formula  symmetry  case  method  mobility of electrons in the cell [cm²/(V s)]  mobility of holes in the cell [cm²/(V s)]
Cu2MgGeSe4  Pmn21  light: sun, lifetime: 1, gap: HSE06, bands: semilocal  AMSET (on r²SCAN's bands)  1118.1  92.7
AlCdSbSe  No. 29  light: sun, lifetime: 1, gap: G0W0, bands: semilocal  AMSET (on r²SCAN's bands)  637.2  98.4
InLiTe₂  No. 33  light: 520, lifetime: 1, gap: HSE06, bands: semilocal  AMSET (on r²SCAN's bands)  54.9  25.5
LiGaAl2As2Se2  P-4m2  light: 520, lifetime: 1, gap: G0W0, bands: semilocal  AMSET (on r²SCAN's bands)  435.6  58.7
Zn₂SeS  No. 33  light: 405, lifetime: 1, gap: HSE06, bands: semilocal  AMSET (on r²SCAN's bands)  337.2  25.4
Ga₅As₃P₂  No. 36  -  AMSET (on r²SCAN's bands)  1258.4  256.5
AlInZnAs₂Te  No. 8  light: sun, lifetime: 1, gap: HSE06, bands: semilocal  AMSET (on r²SCAN's bands)  1476.1  136.5